Computed values

According to PET-OMat-S (machine-learned potential), the (11-20) surface of GdB2 (P6/mmm) (4.9 Å film) has a surface energy per unit area of 1.6 J m⁻². According to DFT-PBEsol, the (110) surface of TiAuAl (I4mm) (4.1 Å film) has a surface energy per unit area of 1.6 J m⁻². According to MACE-MPA-0 (machine-learned potential), CaPd₂Sn(100) surface (Pna2₁, no. 33) (11.2 Å thick layer) has a surface energy per unit area of 0.8 J m⁻². According to DFT-PBEsol, YPd₄Sb₂(001) surface (P4₂/mnm, no. 136) (10.8 Å thick layer) has a surface energy per unit area of 1.3 J m⁻². At the r2SCAN+rVV10 level, SrSn₂Te₃(110) surface (Pmc2₁, no. 26) (8.0 Å thick layer) (remark: doubtful: it includes the strain energy of another functional's geometry) shows a surface energy per unit area of 0.4 J m⁻². According to DFT-PBEsol, Mg₃IrCu(001) surface (Cmcm, no. 63) (8.9 Å thick layer) has a surface energy per unit area of 1.2 J m⁻². According to DFT-HSE06, CsBi₂F₇(100) surface (Cmmm, no. 65) (3.6 Å thick layer) has a surface energy per unit area of 0.2 J m⁻². At the DFT-r2SCAN level, the (11-20) surface of SrLaIr2Ga2 (P-3m1) (4.3 Å film) shows a surface energy per unit area of 1.0 J m⁻². At the MACE-MPA-0 (machine-learned potential) level, Ba₂CoB₂O₆(100) surface (C2/m, no. 12) (4.2 Å thick layer) (remark: not the ground state) shows a surface energy per unit area of 0.7 J m⁻². According to DFT-HSE06, FePtNi₂(100) surface (I-4m2, no. 119) (7.3 Å thick layer) (remark: doubtful: it includes the strain energy of another functional's geometry) has a surface energy per unit area of 2.0 J m⁻². According to DFT-HSE06, NbCuTe₂(010) surface (P2₁/m, no. 11) (7.5 Å thick layer) (remark: doubtful: it includes the strain energy of another functional's geometry) has a surface energy per unit area of 0.5 J m⁻². At the DFT-PBEsol level, the (110) surface of CoPt4Zn (P4/mmm) (3.9 Å film) shows a surface energy per unit area of 2.2 J m⁻². According to DFT-r2SCAN, Hf₆AlN(11-20) surface (R-3, no. 148) (8.3 Å thick layer) has a surface energy per unit area of 2.2 J m⁻². At the DFT-PBEsol level, the (101) surface of NiAuSn4 (P4/mmm) (11.2 Å film) shows a surface energy per unit area of 0.6 J m⁻². According to EAM (force field), the (11-20) surface of Fe2Co (P-6m2) (4.9 Å film) has a surface energy per unit area of 1.9 J m⁻². At the DFT-HSE06 level, lutetium digermanate(110) surface (C2/m, no. 12) (5.4 Å thick layer) shows a surface energy per unit area of 1.1 J m⁻².